First-principles data

Formula  Space group  System  Method  Remark  E$_{surf}$ [J/m²]  observed
TaTe$_4$  P4/mcc  (100) surface plane, film thickness 19.9 Å  PBEsol  doubtful: it includes the strain energy of another functional's geometry  0.18  -
rock salt SrS  Fm$\bar{3}$m  (001) surface plane, film thickness 14.8 Å  LDA  -  0.51  -
orthorhombic PtSi  -  (010) surface plane, film thickness 9.0 Å  PET-OMat-S (machine-learned potential)  -  1.38  -
MnP-type NiSi  Pnma  (010) surface, 8.4 Å film  PBE  -  1.83  -
MgZn$_2$O$_3$  Imm2  (010) surface plane, film thickness 19.4 Å  LAK  doubtful: it includes the strain energy of another functional's geometry  1.23  -
CdBiS$_2$Cl  Pnma  (001) surface plane, film thickness 6.3 Å  MACE-MPA-0+D3(BJ) (machine-learned potential)  -  0.62  -
hcp Re  -  (11$\bar{2}$0) surface plane, film thickness 6.9 Å  PBEsol  doubtful: it includes the strain energy of another functional's geometry  3.97  -
CdHgTe2  P3m1  (11-20) surface, 11.5 Å film  LDA  doubtful: it includes the strain energy of another functional's geometry  0.26  -
HfZr$_2$N$_3$  P$\bar{3}$m1  (10$\bar{1}$0) surface plane, film thickness 11.1 Å  MACE-MPA-0 (machine-learned potential)  -  2.31  -
bcc Mo  -  (001) surface plane, film thickness 9.4 Å  PBE  doubtful: it includes the strain energy of another functional's geometry  3.22  Mo (Im-3m): mean surface energy = 1.96 J/m² (solid-vapor, at the melting point)
RhPd2  P-3m1  (0001) surface, 13.5 Å film  LDA  doubtful: it includes the strain energy of another functional's geometry  1.92  -
SiC  P6$_3$/mmc  (10$\bar{1}$0) surface plane, film thickness 9.9 Å  PBE  doubtful: it includes the strain energy of another functional's geometry  2.98  SiC (hexagonal, P63mc): mean surface energy = 3 J/m²
ZrSiO4  I41/amd  (110) surface, 4.7 Å film  rigid-ion Morse (force field)  -  2.25  -
MnHgSeTe  P3m1  (11$\bar{2}$0) surface plane, film thickness 6.6 Å  LDA  not the ground state; doubtful: it includes the strain energy of another functional's geometry  0.37  -
FePd  R-3m  (11-20) surface, 9.5 Å film  LDA  doubtful: it includes the strain energy of another functional's geometry  2.31  -
TiIrO$_4$  Cmmm  (010) surface plane, film thickness 6.5 Å  SevenNet-l3i5 (machine-learned potential)  -  0.64  -